DFT results

S in place of one Si atom in the top plane of the Si-terminated C54-TiSi2(111) surface, axes a < b < c; rev-vdW-DF2 (remark: this method missed its lab check on pure metals; the clean surface is partly reconstructed); formation energy of substitutional S on the Si site relative to H₂S(g) − H₂(g) and Si(s): -1.41 eV; ΔE_seg (this site minus the equivalent site at 4.4 Å depth): -1.27 eV
Ti substituting for one Si atom at a depth of 1.9 Å in Co/Si-terminated CoSi₂(110); rev-vdW-DF2 (remark: this method missed its lab check on pure metals); substitution energy of Ti for Si relative to bulk Ti and bulk Si: -0.39 eV; ΔE_seg (this site minus the equivalent site at 3.8 Å depth): -0.07 eV